{"formula": "molybdenite (MoS2)", "sg": "P6_3/mmc, No. 194", "case": "molybdenum-site gallium (Ga_Mo)", "xc": "r2SCAN+rVV10 with HSE06 band edges", "remark": "a charge may not be stable; a lower state may be missing; this method missed its lab check", "transition level ε(-2/-3) measured from the VBM [eV]": 1.44, "transition level ε(-2/-3) measured down from the CBM [eV]": 0.04}
{"formula": "methylated amorphous SiO2 with 2.8 Si-CH3/nm² and 1.4 OH/nm² (model of SiOCH)", "case": "reaction imidazole → N2C3H3* + H* (by N-H scission, opening one of the surface's Si-O bonds), 1.45 nm² periodic slab, gas held at 10 Pa", "xc": "transition-state theory on optB88-vdW//r2SCAN+rVV10", "remark": "r2SCAN+rVV10 missed its lab check on sticking probabilities; a lower path may exist; one patch of a glass that a learned potential made; the product can fall back, so it assumes a further step that takes 1 s; the slab may have a lower form; with estimated vibrations", "log10 of the net rate per site in s⁻¹ at 150 °C, ignoring competing reactions": -23.3, "log10 of the net rate per site in s⁻¹ at 250 °C, ignoring competing reactions": -21.1, "log10 of the net rate per site in s⁻¹ at 350 °C, ignoring competing reactions": -19.9, "log10 of the net rate per site in s⁻¹ at 450 °C, ignoring competing reactions": -19.0}
{"formula": "SiBr adsorbed on Mo(321)", "xc": "rev-vdW-DF2", "remark": "this method missed its lab check", "ΔE_form with SiH4, HBr and H2 gases as the energy reference [eV]": -2.18}
{"formula": "gaseous OsMe2", "case": "name: dimethylosmium", "xc": "ωB97X-D3(BJ)", "Hirshfeld partial charge on osmium [e]": 0.16, "charge per CH3 ligand (Hirshfeld) [e]": -0.08, "integrated spin density on the Os atom (Hirshfeld partitioning)": 1.91, "spin population (Hirshfeld) of each Me ligand": 0.05}
{"formula": "cubic cadmium telluride (CdTe)", "sg": "F-43m, No. 216", "case": "(111)[1-10] shear loading, all other σij = 0", "xc": "r2SCAN", "shortest Cd–Te bond length at peak stress among bonds present in the unstrained crystal [Å]": 2.83, "longest Cd-Te distance at maximum stress among pairs that are neighbours in the undeformed lattice [Å]": 2.93}
{"formula": "D513 Ni2Al3(11-20) / 4 atomic planes of hcp Ru(0001) / D513 Ni2Al3(11-20) junction", "case": "stack listed bottom to top, 2:11:2 surface unit cells, maximum strain 3%, twist between close-packed rows of successive crystals 2° then 2°", "xc": "PBEsol", "remark": "the same calculation in r2SCAN missed its lab check; an idealized interface", "Wad of the Ru/upper Ni2Al3 interface [J/m²]": 4.21}
{"formula": "Ru(0001), with a full layer of H in fcc hollows", "case": "surface Ru atom (bonded to 2 H and 9 Ru, and to Sn of the adsorbate; 0.1 Å above the adsorbate-free surface's top heavy atom) beside reacted Sn(NMe2)4 (split into C6H18N3Sn (on Ru) and C2H7N (with H from the slab, with no bond to the surface)), coverage 0.99 per nm²", "xc": "PBEsol ΔSCF on r2SCAN+rVV10 geometries", "remark": "its lab check passed, but had no case like this; other products may be lower", "Ru 3d5/2 binding energy (referenced to the Fermi level, calibrated to one measured line) [eV]": 279.78, "ΔEB(Ru 3d5/2) relative to the substrate line [eV]": -0.21}
{"formula": "P in place of one Si atom 5.4 Å below the Si-terminated C49-TiSi2(021) surface", "case": "axes a < c < b", "xc": "BEEF-vdW on rescaled rev-vdW-DF2 geometries", "remark": "the same calculation in rev-vdW-DF2 missed its lab check on pure metals; the real surface would probably be partly covered by its own adatoms", "formation energy of substitutional P at the Si site relative to PH3(g) − 3/2 H2(g) and Si(s) [eV]": -0.41}
{"formula": "free-standing rock-salt (Fm-3m) MgO(210) slab with 16 cation layers", "case": "2×1 surface unit cell, area 39 Å², H2O adsorbed on both sides, 4 on each", "xc": "r2SCAN on r2SCAN+rVV10 geometries", "remark": "the same calculation in r2SCAN+rVV10 missed its lab check", "surface energy γ (mean of both faces, relative to the crystal and free H2O at 0 K) [J/m²]": -0.60, "binding energy per adsorbed H2O relative to the pristine film (negative for favorable binding) [eV]": -1.507}
{"formula": "gas-phase reaction CrO2Me2 → CrO2Me + Me", "xc": "a collision-limit estimate on CCSD(T)//PBE0-D3(BJ)", "remark": "not checked against measurements; a large T1 diagnostic; the program warned about an electronic state", "upper limit of log10 k∞ (k∞ in s⁻¹) at 200 °C": -8.2, "upper limit of log10 k∞ (k∞ in s⁻¹) at 300 °C": -3.5, "upper limit of log10 k∞ (k∞ in s⁻¹) at 400 °C": -0.3}
{"formula": "gaseous Pt(PF3)2⁻", "case": "doublet, anion of: bis(trifluorophosphine)platinum", "xc": "ωB97X-D3(BJ)", "distance from the platinum centre to a ligand phosphorus atom [Å]": 2.146, "P-Pt-P bond angle [deg]": 146}
{"formula": "amorphous ternary oxide containing indium and zinc in a mole ratio of 5 to 1", "case": "O atom (bonded to 3 In; 2.73 Å from the defect) at interstitial H (charge -1; as H on metal; nearest metals Zn at 1.6 Å, In at 1.9 Å, In at 2.9 Å, Zn at 3.1 Å and In at 3.5 Å)", "xc": "r2SCAN", "remark": "such values missed their lab check; a learned potential made the glass; usually not the lowest form at this charge", "¹⁷O NMR quadrupolar coupling parameter C_Q [MHz]": 3.38, "η (EFG)": 0.83}
{"formula": "wurtzite GaN", "sg": "P6_3mc, No. 186", "case": "gallium-site boron (B_Ga), charge +1, spin 1/2, about C3v symmetry, nucleus: N with 3 Ga at 1.93 Å, with the most spin", "xc": "r2SCAN on HSE06 geometries", "quadrupolar coupling constant CQ for nitrogen-14 [MHz]": 4.10, "net unpaired spin inside the atomic Voronoi polyhedron [electrons]": 0.768}
{"formula": "c-BN", "case": "hydrogen interstitial migration, path: the lowest for long-range travel, charge +1", "xc": "PBEsol", "remark": "not checked against measurements", "minimum eigenvalue of ΔPij = Pij(saddle) − ⟨Pij(ground state)⟩, averaged over orientations, P being the elastic dipole tensor (positive for expansion) [eV]": -6.0, "intermediate principal value of the saddle-point elastic dipole tensor relative to the orientation-averaged ground state (positive = expansive) [eV]": -3.0, "largest principal value of the saddle-point elastic dipole tensor relative to the orientationally averaged ground-state dipole tensor (positive for lattice expansion) [eV]": -1.2}
{"formula": "unsupported (001) nanosheet comprising 8 cationic layers of orthorhombic Pca21-Hf0.5Zr0.5O2", "case": "polar c axis, alternating Hf/Zr planes, (1×2) surface cell, 1 O²⁻ added to the positive face and as many removed from the negative face per 53 Å²", "xc": "r2SCAN+rVV10", "remark": "not checked against measurements", "mean bond length in cation plane 7 from the P+ surface [Å]": 2.131, "mean bond length in cation plane 8 from the P+ surface [Å]": 2.074}
{"formula": "4H-SiC", "sg": "P63mc", "case": "As on Si's site next to interstitial C, 4H polytype, charge 0, spin 1/2, on the hexagonal site of Si, about Cs symmetry", "xc": "PBEsol on HSE06 geometries", "N↑ − N↓ summed over all As atoms [electrons]": 0.02, "N↑ − N↓ summed over all C atoms [electrons]": 0.79, "N↑ − N↓ summed over all Si atoms [electrons]": 0.19}